Calculated properties

At the rev-vdW-DF2 level, adsorbed Si₂H₆ on Mo(321) with preadsorbed Cl at 7.2 atoms/nm² (1.11 nm² of surface per periodic cell) (remark: the layer rearranges into a higher form than its reference, and a lower one may exist; an adsorbed state may be short-lived; it may split as it lands) shows a net QTAIM charge on the adsorbate of -0.48 e, a ΔΦ_ads of -0.33 eV and an ω_max of the adsorbate (harmonic) of 2169 1/cm.